According to PBEsol, Fe2CoPt3Ni2 (Fmm2) has an average nearest-neighbor distance around Co (CN = 12) of 2.608 Å.